Calculated properties

When an O atom (of a hydroxyl; neighbours Ga at 1.85 Å (which has 4 O), Zn at 2.13 Å (5 O); H at 0.981 Å; 0.98 Å from the defect) at interstitial H (charge -1; as a hydroxyl; nearest metals Ga at 2.3 Å, Ga at 2.5 Å, Ga at 2.6 Å, Zn at 2.7 Å and Ga at 2.9 Å) in amorphous Ga-Zn-O with Ga:Zn = 5:1 is calculated with HSE06 on r²SCAN geometries (remark: such values missed their lab check; a learned potential made the glass; metals trap two of the electrons), the ¹⁷O C_Q is 6.56 MHz and the quadrupolar asymmetry is 0.40.
When substitutional carbon on the oxygen site neighboring substitutional carbon on the oxygen site in polar orthorhombic hafnia (Pca2_1) (defect charge -2, O_3c and O_4c sites, C1 point symmetry) is calculated with HSE06 at r²SCAN's lattice, the C-C bond distance at the defect site is 1.532 Å.
We ran DFT (PBEsol) on ordered Zn-for-Ge substitution (1 per 16 Ge sites) in germanium (Ge) (Fd-3m) (F-43m Ge15Zn cell, zero net charge, [111] tensile loading, transverse and shear stresses relaxed) and found that its tensile stress (true) at 1% extension is 1.01 GPa, its tensile stress (true) at 2.5% extension is 2.46 GPa, its tensile stress (true) at 5% extension is 4.74 GPa, its tensile stress (true) at 7.5% extension is 6.94 GPa, its tensile stress (true) at 10% extension is 9.00 GPa and its tensile stress (true) at 12.5% extension is 10.7 GPa.
When gaseous AlMe(OEt) (name: ethoxo(methyl)aluminium) is calculated with binary-encounter-Bethe (BEB) theory on Hartree-Fock orbitals with an ωB97M-V threshold (remark: this method missed its lab check), the peak value of the total electron ionisation cross-section Q_ion is 13.0 Å².
We ran ωB97M-V//ωB97X-D3(BJ) on the gas-phase dissociation Pt(OH)(dmap)⁻ → Pt(OH) + dmap⁻ (dmap: 1-dimethylamino-2-propoxo) (remark: not checked against measurements) and found that its dissociation energy (T = 0 K) is 3.36 eV.
When the etch step (*Si)GeH3 + H(g) → *Si• + GeH4(g) (H• breaking the last Ge-Si back bond, from the Ge side; once the site has reacted with 2 H2) on hydrogen-passivated Si0.5Ge0.5(100)-2×1 surface with a single H bonded to every dimer atom (initial bond lengths at the reacting Ge: Ge–H 1.53, 1.53 and 1.54, Ge–Si 2.40 Å, cleaved bond 2.40 Å, 1.22 nm² supercell) is calculated with r²SCAN+rVV10 (remark: its k-points omit Γ, so the gap may be too wide; may include the relief of strain in an etched pit; one random arrangement of the alloy), the vacuum-referenced energy of the slab's highest occupied state after reaction and desorption of any volatile product is -4.73 eV and the lowest unoccupied orbital energy ε_LUMO of the slab relative to E_vac (post-step, any volatile product removed) is -3.97 eV.
We ran ωB97M-V//ωB97X-D3(BJ) on the gas-phase dissociation Sc(tBu)Cl2⁺ (rearranged) → ScCl2⁺ + tBu (remark: not checked against measurements) and found that its dissociation energy (T = 0 K) is 2.09 eV.
When a missing nitrogen atom neighboring substitutional beryllium on the aluminum site in wurtzite aluminum nitride (P6_3mc) (charge -1, spin 1/2, about Cs symmetry, nucleus: N with 4 Al at 1.86 to 1.94 Å, 4.78 Å from the atom with the most spin, mean of 2 alike) is calculated with hybrid DFT (HSE06), the ¹⁴N isotropic hyperfine coupling constant is 25.4 MHz, the axial part b of the ¹⁴N hyperfine interaction (A∥ = a_iso + 2b) is 1.94 MHz, the N↑ − N↓ in the atom's Voronoi cell is 0.050 electrons, the s contribution to the site's PAW-sphere spin magnetisation is 0.009 electrons and the p-orbital spin population in the atom's PAW sphere is 0.024 electrons.